Calculated properties

Task: estimate the GGA-PBEsol result for In₂GaBAs₄ (No. 82).
Answer: volume per atom 22 A^3/atom

Q: What does SevenNet-l3i5 (machine-learned potential) give for W₂CoPt (No. 25)?
A: The volume per atom is 15 A^3/atom.